PBEsol gives tetragonal LaTi$_2$Zn in P4/mmm, no. 123 a ⟨v$_F$⟩ of 2.754 10⁵ m/s, a G$_H$ of 28.83 GPa, an aggregate Young's modulus Y (VRH) of 76.13 GPa, a stiffness matrix element C11 of 105.1 GPa, a stiffness matrix element C12 of 38.13 GPa and a stiffness matrix element C13 of 62.80 GPa.
WC gives YAu2Al in Fm-3m (remark: doubtful) a ⟨v$_F$⟩ of 7.878 10⁵ m/s.
r²SCAN gives rhombohedral LaNi$_2$Ge in R-3m, no. 166 a ⟨v$_F$⟩ of 4.366 10⁵ m/s, a direction-averaged Drude plasma frequency of 4.813 eV, an intraband plasma energy for polarisation parallel to the basal plane of 5.496 eV, a c-axis Drude plasma frequency of 3.013 eV, a ρ$_{0λ}$ averaged over transport directions of 12.40 10⁻¹⁶ Ω m² and an in-plane ρλ product of 9.523 10⁻¹⁶ Ω m².
HSE06 gives cubic PdSn$_2$ in Fm-3m, no. 225 ([001] axis strained uniaxially by +1.5%) a ⟨v$_F$⟩ of 11.47 10⁵ m/s.
optB88-vdW predicts that L1₂-ordered Pd$_3$Ag (-2.25% (001) biaxial strain) (remark: doubtful) has a ⟨v$_F$⟩ of 2.942 10⁵ m/s and an energy relative to the unstrained structure of 8.011 meV/atom.
r²SCAN gives tetragonal Ca$_2$AgIn in P4/mmm, no. 123 (remark: doubtful) a ⟨v$_F$⟩ of 5.343 10⁵ m/s.
PBEsol predicts that orthorhombic NbAu in Pmma, no. 51 (lattice parameters set to NbPt values) (remark: doubtful) has a ⟨v$_F$⟩ of 4.330 10⁵ m/s.
MS-PBEl gives tetragonal CaTiIr$_2$ in P4/mmm, no. 123 (remark: doubtful) a ⟨v$_F$⟩ of 5.873 10⁵ m/s.
r2SCAN+SOC gives BaCaPtGa in R3m (remark: doubtful) a ⟨v$_F$⟩ of 3.233 10⁵ m/s.
optB88-vdW predicts that rhombohedral ordered YSe$_{0.5}$S$_{0.5}$ in R3m, no. 160 (remark: doubtful) has a ⟨v$_F$⟩ of 3.427 10⁵ m/s.
WC predicts that tetragonal CaLaNi in I4mm, no. 107 (remark: doubtful) has a ⟨v$_F$⟩ of 2.636 10⁵ m/s.
r2SCAN+SOC gives cubic Hf$_2$PdGa in Fm-3m, no. 225 (remark: doubtful) a ⟨v$_F$⟩ of 2.243 10⁵ m/s.